Simulation summary

At the r2SCAN+rVV10 level, the reaction GaCl3(g) → GaCl2* + Cl* (dissociative adsorption) at the two atoms of one dimer (bare As and bare As) on clean AlAs(001)-c(4×4)β (the dimer is the middle one of its block, 1.28 nm² cell) shows a d(Ga–As) of the new bond in the product of 2.55 Å and a d(Cl–As) of the new bond in the product of 2.18 Å.